formula & functional & result \\
\hline
Ca2Si (100)/B (10-11) junction & r²SCAN+rVV10 & shortest distance across the interface 2.13 angstrom \\
K (111)/TlInS2 (0001) junction & r²SCAN+rVV10 & shortest distance across the interface 2.96 angstrom; interfacial dipole -0.90 eV \\
PtCoO2 (0001)/SnO2 (101) junction & r²SCAN+rVV10 & shortest distance across the interface 1.98 angstrom; interfacial dipole -1.81 eV \\
NbSe3 (10-1)/cubic C (110) junction & r²SCAN+rVV10 & shortest distance across the interface 2.05 angstrom \\